Simulation summary

compound & system & functional & remark & result \\
\hline
amorphous In2O3 & O atom (bonded to 3 In; 3.71 Å from the defect) at interstitial H (charge -1; as a hydroxyl; nearest metals In at 2.4 Å, In at 2.6 Å, In at 2.6 Å, In at 2.9 Å and In at 2.9 Å) & r2SCAN & not checked against measurements; a learned potential made the glass; it may ionize in a larger cell; metals trap two of the electrons, and in HSE06 such forms are almost never as stable as charge +1; includes a lasting rearrangement of the glass; without the cell's charged background, about 0.2 eV higher per unit of positive charge; with the core hole its sign may differ & O 1s BE shift (initial state only) vs. mean O BE of the defect-free film 0.12 eV; initial-state O 1s core-level binding energy shift relative to the same atom in the defect-free structure -0.02 eV \\
reaction Ti(CH3)Cl3* + SiH3* → Ti(CH3)Cl2* + SiH3Cl* on the Si/Ti-terminated Ti5Si3(0001) surface & - & harmonic transition-state theory on RPBE//rev-vdW-DF2 & the program warned about an electronic state; no saddle was found on the path & log10(k_rev/s⁻¹) at 300 °C, per site at unit coverages 0.4 \\
amorphous oxide of In and Ga in the atomic ratio 1:2 & O atom (neighbours Ga at 1.88 Å (which has 5 O), Ga at 2.01 Å (6 O), In at 2.17 Å (6 O), In at 2.34 Å (6 O); 2.69 Å from the defect) at an O vacancy (charge +2; the missing O was bonded to 1 In and 2 Ga; nearest metals Ga at 2.1 Å, In at 2.1 Å, Ga at 2.2 Å, Ga at 2.6 Å and Ga at 3.4 Å) & LAK with a full core hole on r2SCAN geometries & such values missed their lab check; a learned potential made the glass & O K-edge XAS onset shift vs. the same atom in the defect-free structure -0.02 eV; centre-of-gravity shift of the O K-edge absorption spectrum with respect to the same atom in the defect-free cell -0.36 eV \\
α-quartz SiO2(10-10) with 7.6 vicinal silanols per nm², after adsorbing 6.1 HF per nm² & 1.31 nm² cell & r2SCAN+rVV10 & - & number of broken back bonds per cell 0 \\
B-O cleavage by aqueous H2F3⁻ etchant in a B(OH)F-OSi(OH)3 cluster model of BSG (borosilicate glass) & 3 further explicit waters, etchant at 1 mol/L, associative path & LC-ωPBE-D3(BJ)/SMD//B3LYP-D4 & this method missed its lab check; rough, as its top isn't a saddle & ΔG‡(25 °C, largest rise from reactants or any earlier minimum, incl. off-path) 47.4 kJ mol⁻¹; base-10 logarithm of the per-bond Eyring rate in s⁻¹ at 25 °C and an etchant concentration of 1 mol L⁻¹ 4.5 \\
amorphous InGaZnO4 with 6.9 OH per nm² & those unreacted O-H bonds that were held in place (6 per cell) around the step O-SnMe3* + H2O → O-SnMe2(OH)* + CH4 (earlier: SnMe4 binds at O-H and loses Me as CH4), 1.2 nm² cell & finite-field PBEsol & not checked against measurements; one small patch, and a learned potential made the glass; another conformer than in r2SCAN+rVV10; each bond is taken as a local mode & sum of the infrared intensities of their stretching vibrations before the step, for light polarized along the surface normal 42 km/mol \\
amorphous oxide of In and Ga in the atomic ratio 2:1 & O atom (bonded to 3 In and 1 Ga; to 2 In and 1 Ga without the defect; 3.46 Å from the defect) at an O vacancy (charge +2; the missing O was bonded to 4 In; nearest metals In at 2.3 Å, In at 2.4 Å, In at 2.5 Å, In at 2.8 Å and In at 3.0 Å) & LAK on r2SCAN geometries & such values missed their lab check; a learned potential made the glass; the sign means little, as η is near 1 & oxygen-17 quadrupolar coupling C_Q 2.86 MHz \\
amorphous InGaZnO_x (In/Ga/Zn molar ratio 1/1/2) & O atom (bonded to 1 Ga and 3 Zn at 1.90 to 2.07 Å), defect-free, quenched sample 8 & r2SCAN & such values missed their lab check; a learned potential made the glass; the sign means little, as η is near 1 & oxygen-17 quadrupolar coupling C_Q -3.43 MHz; η_Q 0.99 \\
amorphous InGaZnO_x (In/Ga/Zn molar ratio 3/1/2) & O atom (bonded to 2 In and 2 Zn; 3.68 Å from the defect) at interstitial H (charge -1; as a hydroxyl; nearest metals Ga at 2.3 Å, Zn at 2.5 Å, In at 2.6 Å, In at 2.8 Å and Zn at 2.8 Å) & LAK on r2SCAN geometries & such values missed their lab check; a learned potential made the glass; it may ionize in a larger cell; metals trap two of the electrons, and in HSE06 such forms are almost never as stable as charge +1 & oxygen-17 quadrupolar coupling C_Q 2.08 MHz \\
uncoated rutile-phase SnO2(110) & ordered monolayer of the carboxylic acid C13H23F3O2 (R-COOH → RCOO* + H*, R = 12,12,12-trifluorododecyl, H* on a surface anion), 3.11 molecules per nm², 2 per cell & BEEF-vdW on rev-vdW-DF2 geometries & this kind of calculation missed its lab check; sensitive to the slab's thickness; such changes were mostly too negative & ΔΦ (vacuum level shift, no band bending) -0.90 eV \\
a Ga vacancy near the interface of SiO2 on the polar faces of GaN & 0.6 Å into the GaN from interface 1, the Ga face, (0001), of GaN against SiO2, at a site bonded to 3 N + 1 O & HSE06 & one site in one model; a metastable level; includes a wider rearrangement of the stack; the carrier is trapped on other atoms nearby; this method missed its lab check & defect level (+1/0) above E_V of a-SiO2 4.08 eV; E_CBM(a-SiO2) − ε(+1/0) 3.40 eV \\
an N dangling bond (backed by two Al and one Ga) with S in place of the N near the interface of SiO2 on the polar faces of Al0.25Ga0.75N & 1.0 Å into the Al0.25Ga0.75N from interface 2, the N face, (000-1), of Al0.25Ga0.75N against SiO2 & TASK & one site in one model; one charge is only metastable; the same calculation in HSE06 missed its lab check & ε(+1/0) − E_VBM, Al0.25Ga0.75N -0.30 eV \\
diamond cubic Si & complex of interstitial hydrogen and substitutional silver, charge 0, spin 1, about C3v symmetry, nucleus: Si with 4 Si at 2.34 to 2.36 Å, 3.71 Å from the atom with the most spin, mean of 9 alike & r2SCAN on HSE06 geometries & not fully relaxed & integrated spin magnetization in the atom's Voronoi volume 0.030 electrons \\
monoclinic Ga2O3 & substitutional beryllium on the gallium site, tetrahedral Ga site, charge +1, no free-carrier scattering, 1e20 defects/cm³ & PBEsol (partly with r2SCAN force constants) + T-matrix and Boltzmann transport & the same calculation in r2SCAN missed its lab check on dopants that give free carriers; the defect's scattering is probably a little low; the longest shear waves are probably too slow & average rate of phonon scattering by defects at 1 THz 1.4 ns⁻¹ \\
amorphous InGaZnO_x (In/Ga/Zn molar ratio 2/1/1) & O atom (neighbours Ga at 1.87 Å (which has 4 O), Ga at 1.88 Å (4 O), Zn at 2.06 Å (4 O), In at 2.35 Å (6 O); 3.94 Å from the defect) at an O vacancy holding one H (charge +1; as H on metal; the missing O was bonded to 1 In and 2 Ga; nearest metals Ga at 1.7 Å, Ga at 2.2 Å, In at 2.3 Å, In at 3.0 Å and Zn at 3.4 Å) & LAK ΔSCF on r2SCAN geometries & not checked against measurements; a learned potential made the glass; without the cell's charged background, about 0.2 eV higher per unit of positive charge & E_B(O 1s) − ⟨E_B(O 1s, defect-free film)⟩ 0.54 eV \\
single Os adatom on the Ir(111) surface & - & transition-state theory on RPBE with r2SCAN+rVV10's prefactor & the same calculation in r2SCAN+rVV10 missed its lab check on barriers; functionals disagree on its spin & jump rate per path along the easiest diffusion direction at 25 °C 18000 s⁻¹; jump rate per path along the easiest diffusion direction at 100 °C 760000 s⁻¹; jump rate per path along the easiest diffusion direction at 250 °C 5.5e+07 s⁻¹; jump rate per path along the easiest diffusion direction at 400 °C 5.8e+08 s⁻¹ \\